Simulation summary

* dicobalt hexacarbonyl tert-butylacetylene adsorbed on α-cristobalite SiO2(101) with 4.9 Si-CH3 per nm², non-dissociative adsorption, θ = 0.61 nm⁻²: r2SCAN+rVV10 net Bader charge on the adsorbate -0.02 e, vacuum level shift on adsorption 0.17 eV
* ZnEt2 adsorbed on amorphous Al2O3 with 7.2 F per nm², coverage 0.45 per nm², intact: r2SCAN+rVV10 (remark: one small patch, and a learned potential made the glass; the surface is metastable, as it has a lower form; at best metastable, as a reacted form is lower in r2SCAN+rVV10; a bond of the surface opens) net Bader charge on the adsorbate 0.07 e, vacuum level shift on adsorption -0.29 eV
* Cl2 adsorbed on hydroxylated rutile SnO2(110), with 4.7 terminal OH and 4.7 bridging OH per nm², coverage 0.78 per nm², intact: r2SCAN+rVV10 net Bader charge on the adsorbate -0.08 e, vacuum level shift on adsorption 0.23 eV
* CH₃C(CH₂)(O)C(CH)CH₂ adsorbed on the Ru (101̄1) facet: rev-vdW-DF2 net Bader charge on the adsorbate -1.17 e, work function change on adsorption (one adsorbate per 0.93 nm²) -0.84 eV, highest harmonic wavenumber of the adsorbate 3096 cm-1
* NH₂NH on NH-precovered Rh(111) (4.0 NH/nm²), slab area 1.01 × 10⁻¹⁴ cm² per cell: rev-vdW-DF2 net Bader charge on the adsorbate -0.19 e, work function change on adsorption -0.91 eV, highest harmonic wavenumber of the adsorbate 3366 cm-1
* EtNH2 adsorbed on bare W(110), coverage 0.88 per nm², intact: r2SCAN+rVV10 net Bader charge on the adsorbate 0.06 e, work function change on adsorption -1.00 eV
* NMe3 adsorbed on amorphous HfO2 with 6.7 OH per nm², coverage 0.84 per nm², intact: r2SCAN+rVV10 (remark: one small patch, and a learned potential made the glass) net Bader charge on the adsorbate 0.04 e, vacuum level shift on adsorption -0.40 eV
* Co(CH2CHCH) adsorbed on Co/Si-terminated CoSi(100) precovered with 15.4 Si per nm², 1.17 nm² cell: rev-vdW-DF2 (remark: the surface itself rearranges) net Bader charge on the adsorbate -1.81 e, work function change on adsorption -0.35 eV, highest harmonic wavenumber of the adsorbate 3051 cm-1
* AlCl₃/Ge(100) adsorption system, bare p(2×2) substrate with buckled dimers, non-dissociative adsorption, θ = 0.78 nm⁻²: r2SCAN+rVV10 net Bader charge on the adsorbate -0.03 e, vacuum level shift on adsorption 0.69 eV
* SF₆ adsorbed on the Mo(110)(2×1)-O surface with O in threefold hollows at 1/2 ML, non-dissociative adsorption, θ = 0.89 nm⁻²: r2SCAN+rVV10 (remark: at best metastable, as a reacted form is lower in r2SCAN+rVV10) net Bader charge on the adsorbate -0.04 e, work function change on adsorption -0.21 eV
* ring-C6 adsorbed on Al/Rh-terminated RhAl(110), ring-C6: a ring of bare carbon atoms: rev-vdW-DF2 net Bader charge on the adsorbate -2.59 e, work function change on adsorption (one adsorbate per 1.01 nm²) 0.21 eV, highest harmonic wavenumber of the adsorbate 1238 cm-1
* CH₃CH(CH₃)NC(CH₃)N(ads) on Al-terminated CuAl₂(001), θ phase: rev-vdW-DF2 net Bader charge on the adsorbate -1.75 e, work function change on adsorption (one adsorbate per 1.46 nm²) -0.71 eV, highest harmonic wavenumber of the adsorbate 3057 cm-1